Computed values

We ran HSE06 on La3ScSe4O4 (space group C2) (remark: doubtful: the cell and its end members may not have kept one structure) and found that its energy of mixing from ScSeO and LaSeO in the Cmce structure is 25.45 meV/atom.